According to ωB97M-V//ωB97X-D3(BJ), gaseous NbCl5(NHMe2) (name: pentachloro(dimethylamine)niobium) has a Cl 3p character of the orbital vacated on vertical ionization of 100 % and a √⟨r²⟩ of the orbital emptied upon vertical ionization of 2.4 angstrom.